Calculations on MnSrN$_2$ (space group P2$_1$) with r2SCAN yield a ρ of 5.04 g/cm^3, an energy relative to competing phases of 121 meV/atom, an E$_{coh}$ per atom of 4.37 eV per atom and a density of states at the Fermi level of 0.10 per eV per atom.
With r2SCAN, we obtain for Ga$_8$CoMo (space group Pm$\bar{3}$m) a ρ of 6.59 g/cm^3, an energy relative to competing phases of 43 meV/atom, an E$_{coh}$ per atom of 3.43 eV per atom and a density of states at the Fermi level of 0.32 per eV per atom.
Calculations on AuTe₂I (space group Pmma, No. 51) with r²SCAN+D4 yield a ρ of 7.69 g/cm^3, an energy relative to competing phases of 5 meV/atom and a density of states at the Fermi level of 0.08 per eV per atom.
With r²SCAN+rVV10, we obtain for CuTiGeSb (space group P4/nmm) a ρ of 7.47 g/cm^3, an energy relative to competing phases of 81 meV/atom, an E$_{coh}$ per atom of 4.27 eV per atom and a density of states at the Fermi level of 0.23 per eV per atom.
Calculations on Mn2Au (space group C2/c) with r2SCAN yield a ρ of 10.83 g/cm^3, an energy relative to competing phases of 90 meV/atom, an E$_{coh}$ per atom of 3.55 eV per atom and a density of states at the Fermi level of 0.35 per eV per atom.
Calculations on Ta3CP (space group Cmcm) with r2SCAN yield a ρ of 14.02 g/cm^3, an E$_{coh}$ per atom of 7.73 eV per atom and a density of states at the Fermi level of 0.479 per eV per atom.
Experiment gives CrO2 (P42/mnm) a density of 4.8 g/cm³ (powder). With r²SCAN+U, we obtain for chromium(IV) oxide (space group Pbcn) a ρ of 4.96 g/cm^3, an energy relative to competing phases of 35 meV/atom and a density of states at the Fermi level of 0.21 per eV per atom.
Experiment gives NaBO2 (R-3c) a density of 2.46 g/cm³ (298 K). Calculations on sodium metaborate (space group Cmc2$_1$) with r²SCAN+rVV10 yield a ρ of 2.19 g/cm^3, an energy relative to competing phases of 57 meV/atom and an E$_{coh}$ per atom of 5.69 eV per atom.
Experimentally, BaCl2 (Pnma) has a density of 3.85 g/cm³. Calculations on BaCl2 (space group Fm-3m) with r²SCAN+U yield a ρ of 3.60 g/cm^3 and an energy relative to competing phases of 465 meV/atom.
Calculations on SnAsSe$_3$ (space group R3m) with r²SCAN+rVV10 yield a ρ of 5.86 g/cm^3, an energy relative to competing phases of 81 meV/atom, an E$_{coh}$ per atom of 3.16 eV per atom and a density of states at the Fermi level of 0.50 per eV per atom.
Experiment gives Ti3Sn (P63/mmc) a density of 6 g/cm³. With PBE, we obtain for Ti3Sn (space group Cmcm) a ρ of 6.02 g/cm^3, an E$_{coh}$ per atom of 5.05 eV per atom and a density of states at the Fermi level of 0.81 per eV per atom.
Calculations on VMn$_2$O$_6$ (space group P$\bar{1}$) with r²SCAN+U yield a ρ of 4.03 g/cm^3 and an energy relative to competing phases of 42 meV/atom.
Experimentally, Rb2O (Fm-3m) has a cohesive energy of 743 kJ/mol, or 2.57 eV per atom (atomization energy of the solid, per formula unit). Experimentally, Rb2O (cubic, Fm-3m) has a density of 4 g/cm³ (298 K). With r2SCAN, we obtain for rubidium(I) oxide (space group P2$_1$/c) a ρ of 3.98 g/cm^3, an energy relative to competing phases of 25 meV/atom and an E$_{coh}$ per atom of 2.48 eV per atom.
Calculations on In$_8$RhZr$_2$ (space group P4/mmm) with r2SCAN yield a ρ of 8.30 g/cm^3, an energy relative to competing phases of 21 meV/atom, an E$_{coh}$ per atom of 3.63 eV per atom and a density of states at the Fermi level of 0.39 per eV per atom.
Calculations on TaZrN$_3$ (space group Pnma) with r2SCAN yield a ρ of 9.83 g/cm^3, an E$_{coh}$ per atom of 7.05 eV per atom and a density of states at the Fermi level of 0.081 per eV per atom.
In the lab, HgCuSCl (orthorhombic) shows a density of 6.16 g/cm³ (298 K, experimental density). Calculations on HgCuSCl (space group P2/m) with r²SCAN+rVV10 yield a ρ of 6.42 g/cm^3, an energy relative to competing phases of 1 meV/atom and an E$_{coh}$ per atom of 2.83 eV per atom.
With r2SCAN, we obtain for Ti5Sn (space group Cmmm) a ρ of 5.48 g/cm^3, an energy relative to competing phases of 39 meV/atom, an E$_{coh}$ per atom of 4.64 eV per atom and a density of states at the Fermi level of 0.60 per eV per atom.
Calculations on Mo$_6$ThAs$_2$S$_6$ (space group R$\bar{3}$) with r2SCAN yield a ρ of 6.77 g/cm^3, an energy relative to competing phases of 168 meV/atom, an E$_{coh}$ per atom of 5.00 eV per atom and a density of states at the Fermi level of 0.48 per eV per atom.
With r²SCAN+rVV10, we obtain for CrYS$_3$ (space group Pnma) a ρ of 4.18 g/cm^3 and an E$_{coh}$ per atom of 5.20 eV per atom.
Calculations on RbLi3TiO4 (space group I4/m) with r2SCAN yield a ρ of 3.27 g/cm^3, an energy relative to competing phases of 15 meV/atom and an E$_{coh}$ per atom of 4.89 eV per atom.
When MgH2 (P42/mnm) is measured, the density is 1.44 g/cm³ and the cohesive energy is 2.27 eV per atom. Calculations on MgH2 (space group Pnma) with PBE yield a ρ of 1.75 g/cm^3, an energy relative to competing phases of 82 meV/atom and an E$_{coh}$ per atom of 2.11 eV per atom.
With r2SCAN, we obtain for Na$_3$FeP$_2$O$_8$ (space group C2/m) a ρ of 3.31 g/cm^3 and an E$_{coh}$ per atom of 4.98 eV per atom.
With r2SCAN, we obtain for Gd$_2$CSe (space group R$\bar{3}$m) a ρ of 8.04 g/cm^3, an E$_{coh}$ per atom of 5.85 eV per atom and a density of states at the Fermi level of 0.02 per eV per atom.
With r2SCAN, we obtain for Gd2ThSi6 (space group P6/mmm) a ρ of 6.67 g/cm^3, an energy relative to competing phases of 37 meV/atom, an E$_{coh}$ per atom of 5.25 eV per atom and a density of states at the Fermi level of 0.57 per eV per atom.
Calculations on half-Heusler SnPtTi with r2SCAN yield a ρ of 10.14 g/cm^3, an energy relative to competing phases of -259 meV/atom and an E$_{coh}$ per atom of 5.48 eV per atom.
Calculations on V$_2$LiF$_6$ (space group R3) with r2SCAN yield a ρ of 3.55 g/cm^3, an energy relative to competing phases of 40 meV/atom, an E$_{coh}$ per atom of 4.99 eV per atom and a density of states at the Fermi level of 0.38 per eV per atom.
With r2SCAN, we obtain for Y3AuO6 (space group P-1) (no spin) a ρ of 6.86 g/cm^3 and an E$_{coh}$ per atom of 6.29 eV per atom.
Calculations on ordered Hg$_{0.5}$Cd$_{0.5}$O (space group C2/m) with r2SCAN yield a ρ of 8.89 g/cm^3, an energy relative to competing phases of -23 meV/atom and an E$_{coh}$ per atom of 2.66 eV per atom.
With r2SCAN, we obtain for NaMnSeS (space group Pmmn) a ρ of 3.87 g/cm^3, an energy relative to competing phases of -6 meV/atom and an E$_{coh}$ per atom of 3.52 eV per atom.
With r2SCAN, we obtain for Ba9Sr40Zn26 (space group P2/m) a ρ of 3.41 g/cm^3, an energy relative to competing phases of 13 meV/atom, an E$_{coh}$ per atom of 1.84 eV per atom and a density of states at the Fermi level of 0.84 per eV per atom.
With r2SCAN, we obtain for Pt$_9$Ca$_2$B$_5$ (space group P3m1) a ρ of 12.87 g/cm^3, an E$_{coh}$ per atom of 5.95 eV per atom and a density of states at the Fermi level of 0.40 per eV per atom.
With r2SCAN, we obtain for AlBe$_2$F$_7$ (space group I4/mmm) a ρ of 1.90 g/cm^3, an energy relative to competing phases of 115 meV/atom and an E$_{coh}$ per atom of 5.27 eV per atom.